{"compound": "calcium iodide", "space_group": "R-3m", "system": "Se replacing I, 1 in 24", "method": "LDA", "total magnetic moment per cell [μB]": 1}
{"compound": "Cd6S4SeTe", "space_group": "P1", "system": "Mn replacing Cd (next to 2 S, 1 Se and 1 Te), 1 in 12", "method": "mBEEF", "total magnetic moment per cell [μB]": 5.001, "max. atomic spin moment m_s [μB]": 4.431}